First-principles data

The reaction Si-C + H2O → Si-OH + H-C of one molecule with one Si-C bond in non-crystalline silicon oxycarbide containing 9 atom % C but no H (simulation cell Si42C10O64) (one typical bond, r(Si–C) = 1.89 Å, CN(attacked Si) = 2 O + 2 C, CN(leaving C) = 4 Si, θ at C = 84°, 103°, 112° relative to the bond) was studied in rev-vdW-DF2 on r²SCAN+rVV10 geometries (remark: barely checked against measurements; the glass is a bond-switching model; probably about 0.2 eV too low, to judge by coupled cluster on molecules), where its E(TS) − E(free molecule) − E(empty glass) equals 2.53 eV and its energy barrier relative to the most stable pre-reaction complex at the bond equals 2.37 eV.
The reaction Ru(dmbd)(CO)3 → Ru(dmbd)(CO)2* + CO (Ru(dmbd)(CO)3 = tricarbonyl(2,3-dimethylbutadiene)ruthenium) at a full inhibitor layer of acetic acid (bound by AcOH + NH2* → C2H3O2* + NH3; 4.3 per nm²), less one molecule per cell, on amorphous Si3N4 with 4.3×10¹⁴ cm⁻² NH2 and 4.3×10¹⁴ cm⁻² NH (1.16 nm² supercell) was studied in ωB97M-V//r²SCAN+rVV10 (remark: not checked against measurements; an unconfirmed saddle; its edge-sharing tetrahedra may be unusually reactive; one patch of a glass that a learned potential made; the slab has a lower form), where its apparent barrier (transition state vs. separated reactants) equals 1.07 eV, its energy barrier with respect to the adsorbed state equals 1.89 eV and its E_TS(inhibited) − E_TS(uninhibited), each at its best site equals -0.17 eV.
The reaction O-H* + Hf(NMe2)4 → O-Hf(NMe2)3* + HNMe2 (Hf(NMe2)4 = tetrakis(dimethylamido)hafnium) at a full inhibitor layer of (dimethylamino)trimethylsilane (bound by SiMe3(NMe2) + H* → SiC3H9* + C2H7N; 2.7 per nm²), less one molecule per cell, on OH-terminated amorphous Al2O3 (7.2 OH nm⁻²) (1.11 nm² supercell) was studied in rev-vdW-DF2//r²SCAN+rVV10 (remark: not checked against measurements; one patch of a glass that a learned potential made; the slab has a lower form), where its apparent barrier (transition state vs. separated reactants) equals -0.42 eV, its energy barrier with respect to the adsorbed state equals 0.49 eV, its energy change of reaction from isolated reactants to adsorbed products equals -1.10 eV and its E(separated products) − E(separated reactants) equals -1.20 eV.
The reaction Hf(NMe2)4 → HfC8H24N4(H)* (in which the surface's O-H bond parts, with what it took from the surface in brackets; Hf(NMe2)4 = tetrakis(dimethylamido)hafnium) at a full inhibitor layer of butylphosphonic acid (bound by BuPO3H2 + OH* → PC4H10O3* + H2O; 3.3 per nm²), less one molecule per cell, on amorphous HfO2 with 6.7 OH per nm² (1.19 nm² cell) was studied in ωB97M-V//r²SCAN+rVV10 (remark: not checked against measurements; from a constrained structure, not a true saddle; one patch of a glass that a learned potential made), where its apparent barrier (transition state vs. separated reactants) equals -1.14 eV and its E_TS(inhibited) − E_TS(uninhibited), each at its best site equals 1.50 eV.
The reaction O-[C3H9Si]* + Ru(acac)3 → O-Ru(acac)2* + [C3H9Si]acac (Ru(acac)3 = tris(acetylacetonato)ruthenium) at a full inhibitor layer of (dimethylamino)trimethylsilane (bound by SiMe3(NMe2) + H* → SiC3H9* + C2H7N; 2.8 per nm²) on OH-terminated amorphous SiO2 (4.1 OH nm⁻²) (1.45 nm² supercell) was studied in rev-vdW-DF2//r²SCAN+rVV10 (remark: not checked against measurements; from a constrained structure, not a true saddle; one patch of a glass that a learned potential made; the slab has a lower form), where its apparent barrier (transition state vs. separated reactants) equals 3.54 eV.
Within rev-vdW-DF2//r²SCAN+rVV10, the reaction RuO4 → RuO3* + O* at a full inhibitor layer of butanal (bound by butanal → C4H7O* + ½ H2; 3.8 per nm²), less one molecule per cell, on bare Ru(0001) slab (1.57 nm² supercell) (remark: not checked against measurements; from a constrained structure, not a true saddle; its electronic state is in doubt; the inhibitors move aside, over an unknown barrier) is found to have an apparent barrier (transition state vs. separated reactants) of -3.73 eV and an E_TS(inhibited) − E_TS(uninhibited), each at its best site of 0.81 eV.
Within rev-vdW-DF2//r²SCAN+rVV10, the reaction Hf(NMe2)4 → C8H23HfN4* + H* (by C-H scission, on the surface's metal atoms; Hf(NMe2)4 = tetrakis(dimethylamido)hafnium) at a full inhibitor layer of butylphosphonic acid (bound by BuPO3H2 → PC4H10O3* + ½ H2; 5.6 per nm²), less one molecule per cell, on clean TiN(100) surface (1.78 nm² supercell) (remark: not checked against measurements; from a constrained structure, not a true saddle) is found to have an apparent barrier (transition state vs. separated reactants) of 3.52 eV, an energy barrier with respect to the adsorbed state of 4.03 eV and an E_TS(inhibited) − E_TS(uninhibited), each at its best site of 5.02 eV.
The reaction Hf(NMe2)4 → Hf(NMe2)3* + NMe2* (Hf(NMe2)4 = tetrakis(dimethylamido)hafnium) at a full inhibitor layer of butylamine (bound by BuNH2 → C4H10N* + ½ H2; 6.1 per nm²), less one molecule per cell, on bare W(110) slab (1.48 nm² supercell) was studied in optB88-vdW//r²SCAN+rVV10 (remark: not checked against measurements; from a constrained structure, not a true saddle), where its apparent barrier (transition state vs. separated reactants) equals 6.01 eV, its energy barrier with respect to the adsorbed state equals 6.83 eV and its E_TS(inhibited) − E_TS(uninhibited), each at its best site equals 8.97 eV.
Within optB88-vdW//r²SCAN+rVV10, the reaction OctPO3H2 → C8H18O3P* + H* (by C-H scission; OctPO3H2 = octylphosphonic acid) on bare Mo(110) slab (1.54 nm² supercell) (remark: r2SCAN+rVV10 missed its lab check on barriers) is found to have an apparent barrier (transition state vs. separated reactants) of -1.45 eV.
Within r²SCAN+rVV10, the reaction RuO4 → RuO3* + O* at a full inhibitor layer of butylamine (bound by BuNH2 → C4H10N* + ½ H2; 6.1 per nm²), less one molecule per cell, on bare Cu(111) slab (1.48 nm² supercell) (remark: not checked against measurements; from a constrained structure, not a true saddle) is found to have an apparent barrier (transition state vs. separated reactants) of -3.10 eV, an energy barrier with respect to the adsorbed state of 0.49 eV and an E_TS(inhibited) − E_TS(uninhibited), each at its best site of -0.29 eV.
Within PBE0-D3(BJ) on r²SCAN+rVV10 geometries, the reaction Si-CH3 + NH3 → Si-NH2 + CH4 of one molecule with one Si-CH3 bond in hydrogenated amorphous silicon carbonitride (SiCN:H) with 39% H (modelled as Si36N22C28H54) (lowest found in a search over such bonds) (remark: barely checked against measurements; the glass is a bond-switching model; probably about 0.2 eV too low, to judge by coupled cluster on molecules) is found to have an E(TS) − E(free molecule) − E(empty glass) of 1.57 eV.
Within RPBE//r²SCAN+rVV10, the reaction Mo(C6H6)2 → C12H11Mo* + H* (by C-H scission) on bare C54-TiSi2(001) (1.57 nm² cell) (remark: r2SCAN+rVV10 missed its lab check on barriers; a structure isn't fully relaxed; the saddle may be that of another motion; the slab has a lower form) is found to have an apparent barrier (transition state vs. separated reactants) of 1.97 eV.